Computed values

a-TeO₂, holes trapped by the film itself
functional: HSE06 hybrid DFT
remark: this method missed its lab check; a learned potential made the glass; often inside a band
σ[ε_vert(+1→+2) − E_VBM] over sites: 0.12 eV

a-GeTeS (atomic ratio Ge:Te:S = 6:77:17)
functional: r²SCAN+rVV10
remark: a learned potential made the glass
mass density (ρ): 5.188 g cm⁻³
Young modulus: 18.279 GPa
average number of nearest neighbors per atom: 2.297
average distance between bonded atoms: 2.677 angstrom
formation energy: 0.062 eV/atom

a-Si₁₈.₃Ge₁₅O₆₆.₇
functional: r²SCAN+rVV10
remark: a learned potential made the glass; the cells have voids; this method failed its lab check; its conductivities tend to be low
Allen–Feldman κ at 100 K: 0.417 W/m·K
Allen–Feldman κ at 150 K: 0.534 W/m·K
Allen–Feldman κ at 200 K: 0.606 W/m·K
Allen–Feldman κ at 250 K: 0.654 W/m·K
Allen–Feldman κ at 400 K: 0.739 W/m·K
Allen–Feldman κ at 500 K: 0.771 W/m·K

a-SrTiO₃, substitutional silicon impurity at the titanium site (Si_Ti), average over sites
functional: r2SCAN meta-GGA
remark: the same calculation in HSE06 failed its lab check; a learned potential made the glass
E(+/0) - E_VBM: 0.22 eV
E(0/-) - E_VBM: 3.37 eV
E(-/2-) - E_VBM: 3.57 eV

a-Si–Y–La–O–N (25.5 at.% Si, 9.8 at.% Y, 3.9 at.% La, 38.9 at.% O and 21.9 at.% N)
functional: a learned potential
mass density (ρ): 3.846 g cm⁻³
number density (ρN): 75.585 atoms/nm³
coordination number averaged over all cations: 4.938

a-SiN₀.₈₁₈ (2.652 g/cm3)
functional: r2SCAN meta-GGA
remark: a learned potential made the glass
static dielectric constant: 11.470

a-Ta₂O₅, substitutional aluminum impurity at the tantalum site (Al_Ta), site-averaged, EF at VBM, μ from fcc Al and bcc Ta
functional: r2SCAN meta-GGA
remark: the same calculation in HSE06 failed its lab check; a learned potential made the glass
defect formation energy (q = 0): 3.78 eV
defect formation energy (q = -1): 4.95 eV
defect formation energy (q = -2): 5.53 eV

FeCoBP amorphous alloy (atomic ratio Fe:Co:B:P = 67:18:8:7)
functional: r2SCAN meta-GGA
remark: a learned potential made the glass
phonon heat capacity Cv(500 K) in the harmonic approximation: 0.469 J/g·K
phonon heat capacity Cv(600 K) in the harmonic approximation: 0.475 J/g·K